Calculated properties

formula  space group  theory  remark  ω_max(Γ) [cm^-1]
SnGaCaH  P3m1  GGA-PBEsol  without LO-TO splitting  1258
NbHfC₂  R3̄m  r2SCAN meta-GGA  without LO-TO splitting  700